Simulation summary

We ran HSE06-D3(BJ)//r2SCAN+rVV10 on the reaction Al* + F* + Hacnac(g) → Al(acnac)* + HF(g) (acnac = 4-iminopent-2-en-2-olate) at a top Al atom (originally bonded to 5 F) on α-AlF3(01-12) at its fivefold site (1.92 nm² cell) (remark: not checked against measurements) and found that its reaction energy of the ligand's uptake is -1.00 eV.
We ran RPBE//r2SCAN+rVV10 on the reaction Hf(HCOO)* + F* + HCOOH(g) → Hf(HCOO)2* + HF(g) at a top Hf atom (originally bonded to 5 F and 1 O) on amorphous HfO₂ with 6.7 F/nm² (1.19 nm² supercell) (remark: not checked against measurements; one patch of a glass that a learned potential made; the surface is metastable, as it has a lower form) and found that its reaction energy of the ligand's uptake is 0.02 eV.
We ran HSE06-D3(BJ)//r2SCAN+rVV10 on the reaction AlBr* + F* + SiBr4(g) → AlBr2* + SiFBr3(g) at a top Al atom (originally bonded to 3 F and 3 O) on F-terminated α-Al₂O₃(0001) (10.2 F/nm²) (reconstructed surface, 1.37 nm² cell) (remark: not checked against measurements; the starting site has a lower form; the surface has many rebuilt forms, and lower ones may exist) and found that its reaction energy of the ligand's uptake is -0.27 eV.
When the reaction Hf* + F* + Hhfac(g) → Hf(hfac)* + HF(g) at a top Hf atom (originally bonded to 6 F) on amorphous HfF4 (1.39 nm² cell) is calculated with ωB97M-V//r2SCAN+rVV10 (remark: not checked against measurements; one site of one small amorphous model), the reaction energy of the ligand's uptake is -0.68 eV.
When the reaction Y* + F* + Al(CH3)3(g) → Y(CH3)* + AlF(CH3)2(g) at a top Y atom (originally bonded to 8 F) on (010) surface of YF₃ (1.66 nm² supercell) is calculated with RPBE//r2SCAN+rVV10 (remark: not checked against measurements), the reaction energy of the ligand's uptake is 0.90 eV.
When the reaction Zr(HCOO)3* + F* + HCOOH(g) → Zr(HCOO)4* + HF(g) at a top Zr atom (originally bonded to 6 F) on (100) surface of β-ZrF₄ (1.54 nm² supercell) is calculated with r2SCAN+rVV10 (remark: not checked against measurements; a state may be metastable), the reaction energy of the ligand's uptake is 0.59 eV.
When the reaction In(HCOO)2* + HCOOH(g) → In(HCOO)3* + H* (on O) at a top In atom (originally bonded to 5 O) on (111)-oriented bixbyite In₂O₃ with a clean surface (1.78 nm² supercell) is calculated with rev-vdW-DF2//r2SCAN+rVV10 (remark: not checked against measurements; a state may be metastable; the last uptake includes an O atom's return to its site), the reaction energy of the ligand's uptake is -0.88 eV.
We ran HSE06-D3(BJ)//r2SCAN+rVV10 on the reaction Ti* + HCOOH(g) → Ti(HCOO)* + H* (on O) at a top Ti atom (originally bonded to 5 O) on bare rutile TiO2(110) (1.15 nm² cell) (remark: not checked against measurements; sensitive to the slab's thickness) and found that its reaction energy of the ligand's uptake is -2.14 eV.
We ran ωB97M-V//r2SCAN+rVV10 on the reaction Zr* + CH3COOH(g) → Zr(CH3COO)* + H* (on O) at a top Zr atom (originally bonded to 6 O) on adsorbate-free m-ZrO₂(1̄11) (1.33 nm² supercell) (remark: not checked against measurements) and found that its reaction energy of the ligand's uptake is -2.92 eV.
When the reaction Ni* + Cl* + CH3COOH(g) → Ni(CH3COO)* + HCl(g) at a top Ni atom (originally bonded to 5 Cl) on (101̄4) surface of NiCl₂ (1.44 nm² supercell) is calculated with ωB97M-V//r2SCAN+rVV10 (remark: not checked against measurements), the reaction energy of the ligand's uptake is 0.22 eV.
When the reaction ZnH* + F* + H2(g) → ZnH2* + HF(g) at a top Zn atom (originally bonded to 5 F) on ZnF2(110) (1.65 nm² cell) is calculated with HSE06-D3(BJ)//r2SCAN+rVV10 (remark: not checked against measurements; a state may be metastable), the reaction energy of the ligand's uptake is 1.24 eV.
We ran ωB97M-V//r2SCAN+rVV10 on the reaction Si* + iPrOH(g) → Si(OiPr)* + H* (on O) at a top Si atom (originally bonded to 4 O) on amorphous SiO₂ with 1.4 free OH per nm² (1.45 nm² supercell) (remark: not checked against measurements; one patch of a glass that a learned potential made; the site is in a strained three-membered ring; the surface is metastable, as it has a lower form) and found that its reaction energy of the ligand's uptake is -2.00 eV.
We ran ωB97M-V//r2SCAN+rVV10 on the reaction Ga* + PEt3(g) → Ga(PEt3)* at a top Ga atom (originally bonded to 3 F and 2 O) on fluorinated β-Ga₂O₃ (010) surface with an F coverage of 11.6 nm⁻² (1.37 nm² supercell) (remark: not checked against measurements; the surface is metastable, as it has a lower form) and found that its reaction energy of the ligand's uptake is -2.57 eV.
When the reaction Hf(C2H5)* + F* + Zn(C2H5)2(g) → Hf(C2H5)2* + ZnF(C2H5)(g) at a top Hf atom (originally bonded to already come out onto the surface, 6.3 Å from its site, and has 6 F) on fluorinated m-HfO₂(1̄11), F areal density 18.3 × 10¹⁴ cm⁻² (reconstructed surface, 1.31 nm² cell) is calculated with RPBE//r2SCAN+rVV10 (remark: not checked against measurements; the surface has many rebuilt forms, and lower ones may exist; the surface is metastable, as it has a lower form), the reaction energy of the ligand's uptake is 1.45 eV.
We ran rev-vdW-DF2//r2SCAN+rVV10 on the reaction Zr* + F* + CF3COOH(g) → Zr(CF3COO)* + HF(g) at a top Zr atom (originally bonded to 6 F) on (100) surface of β-ZrF₄ (1.54 nm² supercell) (remark: not checked against measurements) and found that its reaction energy of the ligand's uptake is -0.22 eV.
When the reaction Ni* + F* + SiCl4(g) → NiCl* + SiFCl3(g) at a top Ni atom (originally bonded to 5 F) on NiF2(110) (1.20 nm² cell) is calculated with rev-vdW-DF2//r2SCAN+rVV10 (remark: not checked against measurements; a state may be metastable; its electronic state is in doubt), the reaction energy of the ligand's uptake is -0.64 eV.